Simulation summary

At the transition-state theory on r2SCAN+rVV10 level, the reaction Si-H + CH3OH → Si-OCH3 + H2 of one molecule with one Si-H bond in hydrogenated amorphous silicon-carbon alloy (a-SiC:H) with 42 at.% H (model composition Si<sub>40</sub>C<sub>44</sub>H<sub>60</sub>) (at a representative 1.48 Å bond, Si site with 1 H, 1 C and 2 Si, departing H bonded to 1 Si) (remark: not checked against measurements; the glass is a bond-switching model; no tunnelling or back reaction) shows a lg A at 900 °C (prefactor A in s⁻¹, incl. ZPVE contribution) of 13.4.

According to transition-state theory on r2SCAN+rVV10, the reaction Si-O + HBr → Si-Br + H-O of one molecule with one Si-O bond in amorphous silicon oxycarbide with 9% C and no H (modelled as Si42C10O64) (at one 1.66 Å bond picked as typical, with the attacked Si bonded to 3 O and 1 C, and the leaving O to 2 Si at an angle of 129° to the bond) (remark: not checked against measurements; the glass is a bond-switching model; rough, as the saddle's unstable mode wasn't resolved; the attacked bond doesn't fully break; no tunnelling or back reaction) has a lg A at 900 °C (prefactor A in s⁻¹, incl. ZPVE contribution) of 11.2.

At the transition-state theory on r2SCAN+rVV10 level, the reaction Si-O + H2S → Si-SH + H-O of one molecule with one Si-O bond in organosilicate glass (SiCOH) with one methyl group to each Si (modelled as Si22C22O33H66) (at one 1.63 Å bond picked for a low transition state, with the attacked Si bonded to 3 O and 1 C, and the leaving O to 2 Si at an angle of 132° to the bond) (remark: not checked against measurements; the glass is a bond-switching model; rough, as the saddle's unstable mode wasn't resolved; no tunnelling or back reaction) shows a lg A at 900 °C (prefactor A in s⁻¹, incl. ZPVE contribution) of 11.4.

According to transition-state theory on r2SCAN+rVV10, the reaction Si-H + HBr → Si-Br + H2 of one molecule with one Si-H bond in amorphous Si<sub>52</sub>N<sub>56</sub>H<sub>16</sub> (a model of Si-rich SiN:H at 13 at.% H concentration) (at one 1.5 Å bond picked for a low transition state and for a low product, with the attacked Si bonded to 1 H, 2 N and 1 Si, and the leaving H to 1 Si) (remark: not checked against measurements; the glass is a bond-switching model; no tunnelling or back reaction) has a lg A at 900 °C (prefactor A in s⁻¹, incl. ZPVE contribution) of 13.5.